crystal & symmetry & method & effective mass of electrons [m_e] \\
\hline
Mg2KRb3Cl8 & P-3m1, no. 164 & r2SCAN+rVV10 & 0.46 \\